Crystal, Symmetry, Case, Functional, Remark, Result
anhydrous copper nitroprusside (FeCuC₅N₆O), -, +2.4% (001) biaxial strain, DFT (PBEsol), -, max. atomic spin moment m_s 0.665 Bohr magnetons; strain energy E_s 11.70 meV/atom; mean in-plane stress (negative in compression) 3.802 GPa
AuCrO₂, #194, -, hybrid DFT (HSE06), not the ground state, max. atomic spin moment m_s 2.645 Bohr magnetons
ZnMn₂SnO₆, #146, -, B1WC, -, max. atomic spin moment m_s 4.434 Bohr magnetons
ZrV2S2Se4, C2, -, HISS, -, max. atomic spin moment m_s 1.799 Bohr magnetons
Ba₂MoCuN, #123, -, DFT (LDA), doubtful: the result may have an error that comes from the set-up or the analysis, max. atomic spin moment m_s 0.537 Bohr magnetons
CdMnSe₂, #25, -, optB88-vdW+U, not the ground state, max. atomic spin moment m_s 4.609 Bohr magnetons
AgMnO₂, #12, -1% (100) biaxial strain, DFT (r2SCAN), not the ground state, max. atomic spin moment m_s 3.459 Bohr magnetons; strain energy E_s 1.578 meV/atom; mean in-plane stress (negative in compression) -1.997 GPa
HfVPtS₆, #156, -, PBEsol+SOC, -, max. atomic spin moment m_s 1.150 Bohr magnetons; highest atom-resolved orbital moment m_L in absolute value 0.016 Bohr magnetons
Li3CeBi2, P-3m1, "+1.5% biaxial strain in the (10-10) plane, other dimensions held", WC, -, max. atomic spin moment m_s 0.969 Bohr magnetons
MgVI4, R-3m, +3.6% uniaxial strain along [11-20], HSE06+D3(BJ), -, max. atomic spin moment m_s 2.821 Bohr magnetons; strain energy E_s 6.270 meV/atom; axial stress under uniaxial loading (tensile positive) 1.746 GPa
orthorhombic CuGeO₃, #51, [010] axis strained uniaxially by -1%, rVV10, not the ground state, max. atomic spin moment m_s 0.646 Bohr magnetons; strain energy E_s 1.063 meV/atom; axial stress under uniaxial loading (tensile positive) -2.758 GPa
InMnGaF₆, #149, +3% (0001) biaxial strain, AM05, -, max. atomic spin moment m_s 4.628 Bohr magnetons; strain energy E_s 8.565 meV/atom; mean in-plane stress (negative in compression) 2.677 GPa
NaTlFe₂Te₄, #5, -, PBE0, -, max. atomic spin moment m_s 3.382 Bohr magnetons
Ca₂MnO₃, #71, -, HSEsol, -, max. atomic spin moment m_s 2.844 Bohr magnetons
CrAlH6, R-3, -, DFT (r2SCAN), -, max. atomic spin moment m_s 2.358 Bohr magnetons
Gd₅ScTeO₁₂, #1, -, HISS, -, max. atomic spin moment m_s 6.918 Bohr magnetons; Gd₆TeO₁₂–Sc₆TeO₁₂ mixing energy (R3̄ endmembers as reference) 13.11 meV/atom